DFT results

Compound & Space group & Functional & Calculated minimum direct band gap [eV] \\
\hline
ilmenite-type ZnSiO3 & R-3 & HSE06@PBE & 5.608 \\